DFT results

| compound | space group | system | theory | remark | isotropic ⁶⁹Ga hyperfine coupling a [MHz] | axial ⁶⁹Ga hyperfine coupling b (A∥ = a + 2b) [MHz] |
|---|---|---|---|---|---|---|
| InGaZnO4 | P2/m | Fe on Ga's site, Ga and Zn ordered in rows, charge +1, spin 2, about Cs symmetry, nucleus: Ga with 5 O at 1.87 to 2.15 Å, 3.32 Å from the atom with the most spin, mean of 2 alike | PBEsol on HSE06 geometries | the isotropic part lacks core polarization | 11.9 | 1.05 |
| wurtzite GaN | P63mc | interstitial H, charge 0, spin 1/2, about C3v symmetry, nucleus: Ga with 4 N at 1.95 to 1.98 Å and 1 H at 2.05 Å, 2.05 Å from the atom with the most spin, mean of 3 alike | PBEsol on HSE06 geometries | this charge is never the stable one; the isotropic part lacks core polarization | -49.1 | 4.19 |
| monoclinic Ga2O3 | - | N interstitial (N_i), charge +1, spin 1, about Cs symmetry, nucleus: Ga with 5 O at 1.91 to 2.09 Å and 1 N at 2.04 Å, 2.04 Å from the atom with the most spin, mean of 2 alike | PBEsol on HSE06 geometries | the isotropic part lacks core polarization | 104 | 9.97 |
| zinc-blende GaAs | - | As self-interstitial (As_i), charge 0, spin 1/2, about Cs symmetry, nucleus: Ga with 4 As at 2.35 to 2.50 Å, 2.35 Å from the atom with the most spin | DD-PBE0 on HSE06 geometries | the isotropic part lacks core polarization | -41.3 | -1.58 |